zinc-blende gallium arsenide [F-43m], Cr(Ga) defect, charge -1, spin 2, about Cs symmetry, nucleus: Ga with 4 As at 2.44 to 2.47 Å, 3.99 Å from the atom with the most spin, mean of 4 alike / r²SCAN on HSE06 geometries / atomic spin population (Voronoi partitioning): 0.013 electrons
cubic yttrium oxide, (Al(Y) + Al(Y)) complex, charge +1, spin 1/2, on the Y site with 6 O at a mean 2.28 Å and the Y site with 6 O at a mean 2.28 Å, about C1 symmetry, nucleus: Y with 6 O at 2.21 to 2.50 Å, 2.5 Å from the atom with the most spin, mean of 2 alike / r²SCAN on HSE06 geometries (remark: a lower, rearranged state exists) / atomic spin population (Voronoi partitioning): -0.005 electrons
α-quartz silica, (C(O) + S(O)) complex, charge +1, spin 1/2, about C1 symmetry, nucleus: Si with 3 O at 1.61 Å and 1 C at 1.86 Å, 1.86 Å from the atom with the most spin / PBEsol on HSE06 geometries / atomic spin population (Voronoi partitioning): 0.008 electrons
sapphire (alumina), Rh(Al) defect, charge +2, spin 1, about C1 symmetry, nucleus: Rh with 6 O at 1.84 to 1.98 Å, part of the defect and with the most spin / HSE / atomic spin population (Voronoi partitioning): 1.144 electrons / spin-up minus spin-down s occupation in the atom's PAW sphere: 0.004 electrons / PAW-sphere p spin population of the atom: 0.003 electrons / d-projected spin magnetization within the atom's PAW sphere: 1.137 electrons
InGaZnO4 (IGZO) [P2/m], (Sn(Ga) + Zn(Ga)) complex, Ga and Zn ordered in rows, charge +1, spin 1/2, about C1 symmetry, nucleus: Sn with 5 O at 1.97 to 2.06 Å, part of the defect, 4.03 Å from the atom with the most spin / HSE / atomic spin population (Voronoi partitioning): 0.000 electrons
monoclinic zirconia, (Cl(O) + Ta(Zr)) complex, charge 0, spin 1, on the O site with 3 Zr at a mean 2.09 Å, about C1 symmetry, nucleus: O with 3 Zr at 2.15 to 2.21 Å and 1 Ta at 2.16 Å, 2.16 Å from the atom with the most spin / r²SCAN on HSE06 geometries / atomic spin population (Voronoi partitioning): 0.081 electrons
rutile tin dioxide, (In(Sn) + Nb(Sn)) complex, charge +1, spin 1/2, about Cs symmetry, nucleus: Sn with 6 O at 1.99 to 2.16 Å, 2.16 Å from the atom with the most spin / PBEsol on HSE06 geometries / atomic spin population (Voronoi partitioning): -0.005 electrons
4H-silicon carbide, (C(Si) + F(C)) complex, 4H polytype, charge +2, spin 1/2, on the hexagonal site of Si and the quasi-cubic site of C, about Cs symmetry, nucleus: Si with 4 C at 1.89 to 1.97 Å, 3.16 Å from the atom with the most spin / HSE / atomic spin population (Voronoi partitioning): 0.036 electrons / spin-up minus spin-down s occupation in the atom's PAW sphere: 0.013 electrons / PAW-sphere p spin population of the atom: 0.015 electrons / d-projected spin magnetization within the atom's PAW sphere: 0.001 electrons
ZrSiO4 (zirconium silicate) [I41/amd], (P(Si) + V(O)) complex, charge 0, spin 1/2, about Cs symmetry, nucleus: P with 3 O at 1.60 to 1.63 Å, part of the defect, 3.08 Å from the atom with the most spin / DD-PBE0 on HSE06 geometries / atomic spin population (Voronoi partitioning): 0.101 electrons
monoclinic HfO2 [P21/c], Br on O's site, charge +2, spin 1/2, on the O site with 3 Hf at a mean 2.08 Å, about C1 symmetry, nucleus: Hf with 7 O at 2.04 to 2.30 Å, 2.12 Å from the atom with the most spin / r²SCAN on HSE06 geometries (remark: this charge is never the stable one) / atomic spin population (Voronoi partitioning): -0.008 electrons
diamond cubic silicon [Fd-3m], (Zn(Si) + Ni(i)) complex, charge 0, spin 1, about C3v symmetry, nucleus: Si with 4 Si at 2.34 to 2.36 Å, 4.92 Å from the atom with the most spin, mean of 3 alike / r²SCAN on HSE06 geometries (remark: the ground state is unsure) / atomic spin population (Voronoi partitioning): 0.025 electrons
rutile TiO2 [P42/mnm], Mo on Ti's site, charge +1, spin 1/2, about Cs symmetry, nucleus: Mo with 6 O at 1.79 to 2.09 Å, part of the defect and with the most spin / r²SCAN on HSE06 geometries (remark: its structure isn't quite that of the measured centre) / atomic spin population (Voronoi partitioning): 0.734 electrons